DFT results

Q: What does r²SCAN+rVV10 give for individual Cu atom on a free-standing 1H-MoSe2 monolayer in which O occupies one Se site of the upper Se plane (remark: this method missed its lab check; the path crosses beside the opening)?
A: The E_TS − E_free atom for penetration through the sheet is 0.17 eV, the transition-state energy of through-layer migration, bulk copper as reference is 4.31 eV and the energy of the penetration transition state referenced to the adatom on the pristine sheet is 1.79 eV.

Q: What does HSE06+rVV10 on r²SCAN+rVV10 geometries give for one Ga atom on free-standing monolayer 1T-ZrS2 with one S vacancy in the upper face (remark: the same calculation in r2SCAN+rVV10 missed its lab check)?
A: The E_TS − E_free atom for penetration through the sheet is -0.19 eV and the energy of the penetration transition state referenced to the adatom on the pristine sheet is 2.24 eV.

Q: What does r²SCAN+rVV10 give for Zn/GaSe monolayer with one upper-face Se monovacancy (one Zn atom, no substrate) (remark: this method missed its lab check; may not be converged)?
A: The E_TS − E_free atom for penetration through the sheet is 0.89 eV, the transition-state energy of through-layer migration, bulk zinc as reference is 2.58 eV and the energy of the penetration transition state referenced to the adatom on the pristine sheet is 1.02 eV.

Task: estimate the rev-vdW-DF2 on r²SCAN+rVV10 geometries result for one B atom on free-standing monolayer h-BN with a divacancy (remark: r2SCAN+rVV10 missed the one such barrier measured; changing places with one of the sheet's atoms may be far easier; partly strain, at r2SCAN+rVV10's lattice constant).
Answer: TS energy for crossing the sheet (free-atom reference) -9.81 eV and energy relative to an adatom on the pristine sheet (at the transition state for passing through) -9.15 eV

Q: What does RPBE on r²SCAN+rVV10 geometries give for isolated Hf atom on suspended pristine bilayer SiO2 (hexagonal) (remark: the same calculation in r2SCAN+rVV10 missed its lab check)?
A: The E_TS − E_free atom for penetration through the sheet is 0.74 eV.

Q: What does RPBE on r²SCAN+rVV10 geometries give for Sc/1T-PtSe2 monolayer with one upper-face Se monovacancy (one Sc atom, no substrate) (remark: the same calculation in r2SCAN+rVV10 missed its lab check)?
A: The E_TS − E_free atom for penetration through the sheet is -4.09 eV and the energy of the penetration transition state referenced to the adatom on the pristine sheet is -0.54 eV.

Task: estimate the HSE06+rVV10 on r²SCAN+rVV10 geometries result for isolated Ni atom on free-standing monolayer h-BN with a four-atom hole (one N and its 3 neighbours) passivated by one H on each of its 6 rim atoms (remark: the same calculation in r2SCAN+rVV10 missed its lab check).
Answer: E_TS − E_free atom for penetration through the sheet 0.33 eV and energy of the penetration transition state referenced to the adatom on the pristine sheet 0.56 eV

Task: estimate the rev-vdW-DF2 on r²SCAN+rVV10 geometries result for one Au atom on unsupported 1T-PtSe2 monolayer with one missing Pt atom (remark: the same calculation in r2SCAN+rVV10 missed its lab check).
Answer: E_TS − E_free atom for penetration through the sheet -1.46 eV and energy of the penetration transition state referenced to the adatom on the pristine sheet -0.06 eV

Task: estimate the r²SCAN+rVV10 on rev-vdW-DF2 geometries result for one sodium atom on an unsupported 1H-phase TaS2 monolayer with one sulfur vacancy on the upper side (remark: this method missed its lab check; noisy, as this method makes the sheet falsely magnetic).
Answer: E_TS − E_free atom for penetration through the sheet 2.06 eV and energy of the penetration transition state referenced to the adatom on the pristine sheet 5.15 eV

Q: What does r²SCAN+rVV10 give for one Nb atom on free-standing monolayer h-BN with a single N vacancy (remark: this method missed its lab check)?
A: The E_TS − E_free atom for penetration through the sheet is -1.11 eV, the transition-state energy of through-layer migration, bulk niobium as reference is 5.65 eV and the energy of the penetration transition state referenced to the adatom on the pristine sheet is -0.18 eV.

Q: What does HSE06+rVV10 on r²SCAN+rVV10 geometries give for one Ir atom on free-standing graphene with a divacancy whose 4 rim atoms are replaced by O (remark: the same calculation in r2SCAN+rVV10 missed its lab check)?
A: The E_TS − E_free atom for penetration through the sheet is -0.42 eV and the energy of the penetration transition state referenced to the adatom on the pristine sheet is 0.75 eV.

Task: estimate the RPBE on r²SCAN+rVV10 geometries result for lone hafnium atom on a free-standing one-layer 1T-PtS2 membrane with two S vacancies, one in each face and as near each other as possible (remark: the same calculation in r2SCAN+rVV10 missed its lab check; may not be converged; the empty opening is metastable).
Answer: E_TS − E_free atom for penetration through the sheet -6.61 eV and energy of the penetration transition state referenced to the adatom on the pristine sheet -1.92 eV